Computed values

* SrHfZrIr2 (I-4m2), 193Ir Mössbauer parameters: DFT (r2SCAN) Ir isomer shift relative to Ir metal 2.66 mm/s
* MgIr4Zn8 (I4/mmm), 193Ir Mössbauer parameters: DFT (r2SCAN) Ir isomer shift relative to Ir metal -0.38 mm/s
* Y3IrAl3Ge2 (P-62m), 193Ir Mössbauer parameters: DFT (r2SCAN) Ir isomer shift relative to Ir metal 0.74 mm/s
* ThIr3B2 (P6/mmm), 193Ir Mössbauer parameters: DFT (r2SCAN) Ir isomer shift relative to Ir metal 0.09 mm/s
* SrIr4Sn6 (I-42m), 193Ir Mössbauer spectrum: DFT (r2SCAN) Ir isomer shift relative to Ir metal -0.78 mm/s
* Mg8Ir2Zn (C2/m), 193Ir Mössbauer parameters: DFT (r2SCAN) Ir isomer shift relative to Ir metal 0.48 mm/s
* GdIrSi (Pnma), 193Ir Mössbauer parameters: DFT (r2SCAN) Ir isomer shift relative to Ir metal 0.41 mm/s
* Pt2IrO6 (C2/m), 193Ir Mössbauer parameters: r²SCAN+rVV10 Ir isomer shift relative to Ir metal -0.91 mm/s